Simulation summary

According to r²SCAN, [1-100] symmetric tilt grain boundary with (11-26) boundary plane in hcp Hf (remark: a lower structure may exist) has a radius of the largest interstitial hole, to the nearest nucleus of 2.36 Å.